HSE06-D3(BJ)//r2SCAN+rVV10 with a ωB97M-V cluster correction gives the reaction In(CH3)3(g) → In(CH3)2* + CH3* (dissociative adsorption) at the two atoms of one dimer (bare Ge and bare Ge) on otherwise H-covered Ge(001)-2×1 (2.56 nm² cell) (remark: not checked against measurements) an adsorption energy before reaction, E(adsorbed) − E(separated) of -0.85 eV and an overall reaction energy, from the separated reactants to the product of -2.63 eV.

rev-vdW-DF2//r2SCAN+rVV10 predicts that the etch step CF4(g) → CF3 (on 1 Si) + F (on 1 Si), with the surface's Si-Si parted (CF4 breaking its C-F bond) on clean Si(111)-(2×2) adatom–rest-atom surface (A = 1.54 nm² per surface cell) (remark: not checked against measurements) has an E$_{ads}$ of the reactant prior to reaction (more negative = stronger binding) of -0.19 eV, a reaction energy ΔE$_r$ from the isolated reactants to the product of -1.99 eV and an E(lowest product found) − E(separated reactants) for the same dissociation (product bonding may differ from the equation) of -2.87 eV.

r2SCAN+rVV10 predicts that the reaction O-GaMe2* + OH → O-GaMe(CH2)* + H2O (hydrogen abstraction by a radical; following O-H* + GaMe3 → O-GaMe2* + CH4; the grafted Ga is bonded to one O and one OH of the surface) on α-cristobalite SiO$_2$(101) with a single-silanol density of 4.9 nm⁻² (lateral cell size 1.63 nm²) (remark: not checked against measurements; no other adsorption site was searched) has an E(pre-reaction complex) − E(surface) − E(gas-phase reactant) of -0.60 eV.